When Mn24SnSi7O32F16 [Cm] is calculated with r2SCANh, the r2SCANh band gap is 3.00 eV. When Co8AlO4(PO4)3F4 [P1] is calculated with r2SCANh, the r2SCANh band gap is 1.21 eV.